DFT results

OH-terminated monoclinic HfO2(-111) (2.3 terminal and 2.3 bridging OH nm⁻²), reaction O-H* + Ru(dmbd)(CO)3 → O-Ru(CO)3(dmbd·H)* (Ru(dmbd)(CO)3 = tricarbonyl(2,3-dimethylbutadiene)ruthenium), A = 1.31 nm² per cell
functional: r2SCAN+rVV10
remark: not checked against measurements
reaction energy (from the separated reactants to the adsorbed products, with the surface annealed): -0.56 eV

amorphous MoO3 with 4.1 OH/nm² (model of the native oxide on Mo), reaction O-[C6H11]* + Hf(NMe2)4 → O-Hf(NMe2)3* + [C6H11]NMe2 (Hf(NMe2)4 = tetrakis(dimethylamido)hafnium) at a full inhibitor layer of 3-hexyne (bound by hexyne + H* → C6H11*; 2.7 per nm²), less one molecule per cell,, A = 1.46 nm² per cell
functional: r2SCAN+rVV10
remark: not checked against measurements; one patch of a glass that a learned potential made
reaction energy (from the separated reactants to the adsorbed products): -1.68 eV
reaction energy (from the separated reactants to the separated products): -1.48 eV

amorphous SiO2 surface with an OH density of 4.1 nm⁻², reaction Ru(tmm)(CO)3 → Ru(tmm)(CO)2* + CO (Ru(tmm)(CO)3 = tricarbonyl(trimethylenemethane)ruthenium) at a full inhibitor layer of octylphosphonic acid (bound by OctPO3H2 + OH* → PC8H18O3* + H2O; 4.1 per nm²), less one molecule per cell,, A = 1.45 nm² per cell
functional: r2SCAN+rVV10
remark: not checked against measurements; one patch of a glass that a learned potential made; the reference layer relaxed to a lower form; the slab has a lower form
reaction energy (from the separated reactants to the adsorbed products): 1.61 eV

bare ruthenium(0001), reaction HfCl4 → HfCl3* + Cl* at a full inhibitor layer of CF3C2H4SH (bound by CF3C2H4SH → C3H4SF3* + ½ H2; 5.7 per nm²), less one molecule per cell,, A = 1.57 nm² per cell
functional: rev-vdW-DF2//r2SCAN+rVV10
remark: not checked against measurements; the inhibitors move aside, over an unknown barrier; the reference layer relaxed to a lower form
reaction energy (from the separated reactants to the adsorbed products): -0.37 eV

bare TiN(100), reaction RuO4 → RuO3* + O* at a full inhibitor layer of (dimethylamino)dimethyl(octyl)silane (bound by SiMe2(nOct)(NMe2) → SiC12H28N* + ½ H2; 1.1 per nm²), less one molecule per cell,, 1.78 nm² cell
functional: optB88-vdW//r2SCAN+rVV10
remark: not checked against measurements; its electronic state is in doubt; other bonds change too
reaction energy (from the separated reactants to the adsorbed products): -8.14 eV

beta-Si3N4 (0001) with 6.0 OH and 6.0 NH groups per nm², reaction Ru(C6H6)(chd) → Ru(C6H6)* + chd (Ru(C6H6)(chd) = (benzene)(1,3-cyclohexadiene)ruthenium), A = 1.50 nm² per cell
functional: rev-vdW-DF2//r2SCAN+rVV10
remark: not checked against measurements; the slab has a lower form
reaction energy (from the separated reactants to the adsorbed products): 2.74 eV
reaction energy (from the separated reactants to the separated products): 2.82 eV
desorption energy of the gaseous product: 0.08 eV

Si(100)-2×1 fully covered by H–Si–Si–NH2 dimers with the same orientation along the row, reaction N-H* + MoCl5 → N-MoCl4* + HCl at a full inhibitor layer of butanethiol (bound by BuSH + NH2* → C4H9S* + NH3; 3.4 per nm²), less one molecule per cell,, A = 1.18 nm² per cell
functional: optB88-vdW//r2SCAN+rVV10
remark: not checked against measurements
reaction energy (from the separated reactants to the adsorbed products): -0.45 eV
reaction energy (from the separated reactants to the separated products): -0.07 eV

bare tungsten(110), reaction [C6H5N]H* + HfCl4 → [C6H5N]HfCl3* + HCl at a full inhibitor layer of aniline (bound by aniline → C6H6N* + ½ H2; 2.7 per nm²), less one molecule per cell,, A = 1.48 nm² per cell
functional: rev-vdW-DF2//r2SCAN+rVV10
remark: not checked against measurements
reaction energy (from the separated reactants to the separated products): -0.79 eV